Computed values

[r2SCAN+rVV10 with HSE06 band edges] trigonal La2O3(01-11) on top of KLaTe2(0001), coincidence cell 2: valence offset (film less substrate) = -2.26 eV, conduction offset (film less substrate) = 1.05 eV
[r2SCAN+rVV10 with HSE06 band edges] Pna21 MgGeN2(100) on Fm-3m YN(100): valence offset (film less substrate) = -1.26 eV, conduction offset (film less substrate) = 1.85 eV